According to r2SCAN+rVV10, P4₂/mnm MgF₂(100) with a Fm-3m Al(111) overlayer has a shortest distance across of 2.19 Å and an interface dipole of -0.00250 eV. At the r2SCAN with HSE06 band edges level, a Ti/InAs(110) Schottky contact (remark: this method failed a lab check: a barrier's change between two contacts on one III–V crystal; this method failed a lab check: a barrier's change between two nitrides or other such compounds on Si or Ge) shows an electron barrier of -0.386 eV and a hole barrier of 0.635 eV. At the r2SCAN+rVV10 level, Fd-3m LiZn(111) on P21/c TaON(100) shows a shortest distance across of 1.83 Å and an interface dipole of -2.25 eV. According to r2SCAN+rVV10, Pnma MgB₄(100) with a Fm-3m Pt(111) overlayer has a shortest distance across of 2.15 Å and an interface dipole of 1.73 eV. According to r2SCAN+rVV10, P6₃mc AlN(11-20) with a Pm-3m HoHg(110) overlayer has a shortest distance across of 2.25 Å and an interface dipole of 0.0380 eV. At the r2SCAN+rVV10 level, I-42d AgGaSe₂(101) with a F-43m InP(110) overlayer shows a work of separation of 0.644 J/m², a shortest distance across of 2.30 Å and an interface dipole of -0.326 eV. At the r2SCAN+rVV10 level, Imma Zn₂SnO₄(010) [spinel (110)] with a Fd-3m ZnRh₂O₄(110) overlayer, coincidence cell 2 shows a work of separation of 2.41 J/m², a shortest distance across of 1.94 Å and an interface dipole of -0.701 eV. At the r2SCAN+rVV10 level, Cmc2₁ SrBi₂Ta₂O₉(110) with a Fm-3m SrF₂(110) overlayer shows a work of separation of 1.22 J/m², a shortest distance across of 2.03 Å and an interface dipole of -1.68 eV. At the r2SCAN level, Fe₅Co₄Al (space group P4/mmm, No. 123) shows a largest atomic moment of 3.02 μB, a magnetisation of 2.03 T, a size of the spin polarisation at Fermi level of 7 % and a lead of parallel spins over the best other order of 5 meV per magnetic atom. According to r2SCAN+rVV10, Fddd TiGe2(111) on F-43m BN(110), fit 3 (remark: this method failed a lab check: work of separation) has a work of separation of 0.385 J/m². According to r2SCAN+rVV10, Pm-3m BaSnO₃(110) with a Fd-3m MgAl₂O₄(110) overlayer, coincidence cell 2 has a work of separation of 2.96 J/m², a shortest distance across of 1.85 Å and an interface dipole of 0.544 eV. At the r2SCAN+rVV10 with HSE06 band edges level, Pnnm OsSb₂(010)/Pnnm RuSb₂(010), coincidence cell 3 shows a valence offset (film less substrate) of -0.140 eV and a conduction offset (film less substrate) of 0.223 eV.